Simulation summary

Calculations on W3Ru (Pm-3m) with GGA-PBEsol yield a ΔE_f of 0.25 eV atom⁻¹.
With AM05, we obtain for CaNi2GaSi (#107) a ΔE_f of -0.55 eV atom⁻¹.
With HSE, we obtain for HfTi4Se10 (P-3m1) (remark: doubtful: it includes the strain energy of another functional's geometry) a ΔE_f of -1.32 eV atom⁻¹.
With GGA-PBEsol, we obtain for Ga3In2P4Sb (Cm) a ΔE_f of -0.24 eV atom⁻¹.
Calculations on Ti3Ir2NiGa3 (#189) with optPBE-vdW yield a ΔE_f of -0.73 eV atom⁻¹.
Calculations on CaInN (#129) with GGA-PBEsol yield a ΔE_f of -0.63 eV atom⁻¹.
With r2SCAN+SOC, we obtain for Ag2HgSe4 (#88) a ΔE_f of -0.03 eV atom⁻¹.
Calculations on Al6PAs3Sb2 (#156) with LDA (remark: doubtful: it includes the strain energy of another functional's geometry) yield a ΔE_f of -0.36 eV atom⁻¹.
Calculations on PdPt5Fe2 (#139) with r2SCAN+rVV10 (remark: not the ground state) yield a ΔE_f of -0.27 eV atom⁻¹.
With SevenNet-0 (machine-learned potential), we obtain for Sr3MgO (#221) a ΔE_f of -1.13 eV atom⁻¹.
With rSCAN, we obtain for Ti2Mo2Cu (#139) (remark: doubtful: it includes the strain energy of another functional's geometry) a ΔE_f of -0.12 eV atom⁻¹.
Calculations on YInO3 (#161) with GGA-PBEsol yield a ΔE_f of -2.60 eV atom⁻¹.
With vdW-DF, we obtain for SrIrZn2 (#160) (remark: doubtful: it includes the strain energy of another functional's geometry) a ΔE_f of -0.40 eV atom⁻¹.
Calculations on K2CdCl2Br2 (#139) with r²SCAN yield a ΔE_f of -1.79 eV atom⁻¹.
With r2SCAN+SOC, we obtain for ordered In0.2Ga0.2Al0.6Sb (#44) a ΔE_f of -0.24 eV atom⁻¹.
Calculations on alpha-PbO2-type GeO2 with RPA@r2SCAN yield a ΔE_f of -1.84 eV atom⁻¹. Experiment gives GeO2 (phase not stated) a formation enthalpy of -536.8 kJ/mol (298 K).